barium strontium calcium sulfide BaSrCa2S4 (Imma, no. 74) by r2SCAN+rVV10 -> gap slope with pressure -41.9 meV/GPa, calculated gap slope with log volume 2.33 eV, calculated least direct gap slope with log volume 2.33 eV, hydrostatic bulk modulus 55.7 GPa
cesium thallium zinc bromide Cs3TlZn2Br8 (P-3m1, no. 164) by r2SCAN+rVV10 -> formation energy -1.47 eV/atom
AlSbI6 (C2/m, no. 12) by HSE -> calculated band gap 2.68 eV
SnO2Se2Cl8 (C2/c, no. 15) by r2SCAN+rVV10 -> field gradient Vzz (Sn) 2.35 ×10²¹ V/m², field gradient's asymmetry (Sn) 0.77, field gradient Vzz (O) 14.6 ×10²¹ V/m², field gradient's asymmetry (O) 0.27, quadrupole coupling size (O) 9.07 MHz, highest NQR line (O) 2.68 MHz